Ca4PuTe5 (I4/mmm); r2SCAN+rVV10; normalized first moment of the occupied Te 5p projected density of states about EF: -3.52 eV
Sc5CSe4 (I4/m); DFT-r2SCAN; bulk modulus of elasticity: 75.2 GPa
CoPO4 (Pna21); r2SCAN+U; elastic stiffness C11: 14.2 GPa; elastic stiffness C12: -0.7 GPa; elastic stiffness C13: 3.5 GPa; elastic stiffness C22: 9.6 GPa; elastic stiffness C23: -0.8 GPa; elastic stiffness C33: 24.3 GPa
LaY5S6 (C2/m); DFT-r2SCAN; volume: 22 Å^3/atom
BaGaB4O8(OH)·H2O (P-1); r2SCAN shifted to the HSE06 gap; direct absorption onset at α = 1 μm⁻¹: 7.30 eV; calculated absorption onset energy minus bandgap: 0.45 eV; direct absorption onset at α = 10 μm⁻¹: 8.26 eV; direct absorption coefficient at 589 nm: 0.00 per μm; ideal solar cell efficiency for a 0.5 μm thick absorber with direct absorption only: 0.0 %
KNaScF5 (C2/c); DFT-HSE06; calculated band gap: 8.8 eV
Mn2VSe4 (C2/m); DFT-r2SCAN; Vzz(Mn): -0.38 ×10²¹ V/m²; (Vxx − Vyy)/Vzz at the Mn site: 0.14; Mn quadrupolar coupling magnitude: 3.04 MHz; highest Mn NQR frequency: 0.907 MHz; Vzz(V): 1.84 ×10²¹ V/m²; (Vxx − Vyy)/Vzz at the V site: 0.60
CaH2P2O7 (C2/c); DFT-r2SCAN; electron effective mass m* parallel to the reciprocal axis a*: 0.52 m_e; electron effective mass along b: 0.54 m_e; effective electron mass in the c direction: 0.54 m_e
Ti4Mn3Co (Pmmm); DFT-r2SCAN; abs. cross section per particle volume (small sphere in water, 400–700 nm): 12 μm²/μm³; abs. cross section per particle volume (small sphere in water, 700–1350 nm): 6.2 μm²/μm³
HfZr8 (P6/mmm); DFT-r2SCAN; enthalpy of formation: 0.0 eV atom⁻¹
Sr4MnP4 (P42/nmc); r2SCAN+rVV10; volume dependence of the magnetic moment, ∂ln m/∂ln V: 0.67; bulk modulus of elasticity: 51.2 GPa
Rb4PbPa3O12 (Im-3m); DFT-r2SCAN; calculated Eg^SOC: 0.00 eV
MnAl2 (Cmcm); r2SCAN with spin–orbit coupling; magnetocrystalline anisotropy coefficient: 0.29 MJ/m³; magnetocrystalline anisotropy energy: 0.077 meV per magnetic atom
Ti6IrN (P-1); DFT-r2SCAN; Vzz(N): -1.48 ×10²¹ V/m²; (Vxx − Vyy)/Vzz at the N site: 0.56; N quadrupolar coupling magnitude: 0.730 MHz; highest N NQR frequency: 0.650 MHz
Ti4RhCu (P4/mmm); DFT-r2SCAN; average atomic basin volume of titanium from Bader analysis: 12.7 Å3; average atomic basin volume of rhodium from Bader analysis: 20.9 Å3; average atomic basin volume of copper from Bader analysis: 18.3 Å3
SrGaIrO5 (C2/c); DFT-r2SCAN; mean atoms-in-molecules (AIM) charge on Sr: 1.66 e; mean atoms-in-molecules (AIM) charge on Ga: 1.92 e; mean atoms-in-molecules (AIM) charge on Ir: 2.10 e; mean atoms-in-molecules (AIM) charge on O: -1.14 e
Y2UPu3N6 (C2/m); DFT-r2SCAN; electron effective mass along b: 2.8 m_e; me* (13° from [100]): 3.4 m_e; me* at 13° from the ab-plane normal: 3.4 m_e
HfCuAuIn (F-43m); DFT-r2SCAN; dNN(Au–In): 2.84 Å; dNN(Cu–In): 2.84 Å; dNN(Hf–Cu): 2.84 Å
PrCdTl (P63/mmc); DFT-r2SCAN; Pr 5d orbital occupancy per atom: 2.3; normalized first moment of the occupied Pr 5d projected density of states about EF: -1.78 eV; Cd 4d orbital occupancy per atom: 9.9; normalized first moment of the occupied Cd 4d projected density of states about EF: -9.17 eV; Tl 6s orbital occupancy per atom: 1.5; normalized first moment of the occupied Tl 6s projected density of states about EF: -6.92 eV
Cu2VO4(OH) (P212121); DFT-r2SCAN; electron effective mass along b: 9.5 m_e; electron effective mass along [100]: 42 m_e
layered double perovskite La2CuSnO6; r2SCAN+U; average atomic basin volume of lanthanum from Bader analysis: 17.8 Å3; average atomic basin volume of copper from Bader analysis: 9.0 Å3; average atomic basin volume of tin from Bader analysis: 9.8 Å3; average atomic basin volume of oxygen from Bader analysis: 12.7 Å3
Ti4Mn3Ir (Pmmm); DFT-r2SCAN; electronic density of states N(EF) with SO coupling: 0.59 per eV per atom; SOC-corrected cohesive energy: 4.73 eV atom⁻¹
BaHoFe4O7 (P1); r2SCAN+U; effective electron mass at 10° to the [111] direction: 4.9 m_e; effective electron mass at 10° to the [01−1] direction: 8.3 m_e; effective electron mass at 8° to the [1−1−1] direction: 13 m_e
Zr2MnRu5B2 (P4/mbm); DFT-r2SCAN; maximum ρλ over the transport axes: 21.5 ×10⁻¹⁶ Ω m²; charge-current spin polarization Pj: -20 %
Y2SnSb (Cmcm); r2SCAN+rVV10; bare intraband plasma frequency ħω_p: 2.63 eV; minimum principal-axis bare plasma energy ħω_p,min: 2.03 eV; lowest volume plasmon energy Ep: 14.47 eV; opaque-surface solar absorptance α_sol: 56 %; visible light transmittance of a 10 nm film: 31 %; width of the photon-energy range with hyperbolic dispersion: 0.00 eV
Ba3Au2 (P-3m1); DFT-r2SCAN; abs. cross section per particle volume (small sphere in water, 400–700 nm): 45 μm²/μm³; abs. cross section per particle volume (small sphere in water, 700–1350 nm): 8.1 μm²/μm³
CaZn2Ga2 (I4/mmm); DFT-r2SCAN; imaginary part of the interband dielectric function at 3 eV: 17; imaginary part of the interband dielectric function at 5 eV: 5.0
Na4RhPu3S8 (R-3m); r2SCAN shifted to the HSE06 gap; no(589 nm): 2.12; refractive index nc at 589 nm: 2.42
Nb5W2Mo5 (C2/m); DFT-r2SCAN; average atomic basin volume of niobium from Bader analysis: 15.1 Å3; average atomic basin volume of tungsten from Bader analysis: 18.9 Å3; average atomic basin volume of molybdenum from Bader analysis: 17.1 Å3
LaAuSnTe3 (P21/m); r2SCAN+rVV10; mean atoms-in-molecules (AIM) charge on La: 1.69 e; mean atoms-in-molecules (AIM) charge on Au: -0.32 e; mean atoms-in-molecules (AIM) charge on Sn: 0.78 e; mean atoms-in-molecules (AIM) charge on Te: -0.72 e
Ca2Ir3In9 (Cmcm); DFT-r2SCAN; average atomic basin volume of calcium from Bader analysis: 14.4 Å3; average atomic basin volume of iridium from Bader analysis: 25.6 Å3; average atomic basin volume of indium from Bader analysis: 21.5 Å3
Tl2InPaF8 (I-4m2); DFT-r2SCAN; dNN(Pa–F): 2.22 Å; dNN(In–F): 2.81 Å; dNN(Tl–F): 2.83 Å